DFT results

[r²SCAN] Pd7Ag (space group No. 225): Vzz at the Ag nucleus = 0.00 ×10²¹ V/m²
[r²SCAN] Rb3AlF6 (space group No. 12): distance to the convex hull = 9 meV atom⁻¹, E_coh per atom = 4.52 eV per atom, volumetric mass density = 3.81 g/cm³
[r²SCAN] KAsClF3 (space group P-1): bandgap pressure coefficient αP = 54.3 meV/GPa, calculated bandgap volume deformation potential αV = -0.93 eV, calculated volume deformation potential of the minimum direct band gap = -1.45 eV, bulk modulus = 17.2 GPa
[r²SCAN] Cs2Al2O(AsO4)2 (space group No. 2): density of states effective mass for electrons = 0.49 m_e, conduction band effective density of states Nc at 300 K = 8.5e+18 cm⁻³, spacing of the two lowest CBs = 1.62 eV, hole eff. mass = 13 m_e, density of states effective mass of holes = 15 m_e, effective density of states for holes at T = 300 K = 1.4e+21 cm⁻³
[r²SCAN] NbPt6Al (space group No. 123): Vzz at the Nb nucleus = 1.49 ×10²¹ V/m², EFG asymmetry (Nb) = 0.00, Nb quadrupolar coupling magnitude = 11.5 MHz, highest nuclear quadrupole resonance frequency of niobium = 1.92 MHz, Vzz at the Al nucleus = 0.10 ×10²¹ V/m², EFG asymmetry (Al) = 0.00
[r²SCAN] Ta5As4 (space group No. 87): average QTAIM charge of Ta = 0.89 e, average QTAIM charge of As = -1.11 e
[r²SCAN] Sr2PtAu3 (space group No. 25): bandgap calculated with spin–orbit coupling (SOC) = 0.00 eV
[r2SCAN+rVV10] Ba3Ge2P4 (space group C2/c): bandgap pressure coefficient αP = -38.1 meV/GPa, calculated bandgap volume deformation potential αV = 1.71 eV, calculated volume deformation potential of the minimum direct band gap = 2.50 eV, bulk modulus = 45.0 GPa